Computed values

formula; symmetry; method; formation energy [eV per atom]; measured
TiVN; P2_1/c; r2SCAN meta-GGA; -1.25; -
FePtCu2; Pmm2; r2SCAN meta-GGA; -0.11; -
Cs4TlCa3F12; Im-3m; r2SCAN meta-GGA; -3.37; -
NbTeSe; R3m; r2SCAN+rVV10; -0.77; -
SrMg2Ni; Cmcm; r2SCAN meta-GGA; -0.06; -
rubidium hexachloroplumbate (Rb2PbCl6); Fm-3m; r2SCAN+rVV10; -1.63; formation enthalpy -1293 kJ/mol, or -1.489 eV/atom (single crystal, 298 K)
cesium metatitanate (Cs2TiO3); Cmcm; r2SCAN meta-GGA; -2.60; -
Sc2Cu4Ga3; Cmce; r2SCAN meta-GGA; -0.36; -
CeCo9Ge4; I4/mcm; r2SCAN meta-GGA; -0.19; -
ordered AgTe0.5Se1.5; Immm; r2SCAN meta-GGA; -0.07; -
Co3Ir2; C2/m; r2SCAN meta-GGA; 0.07; -
Cs3Sn2Br9; P-3m1; r2SCAN+rVV10; -1.41; -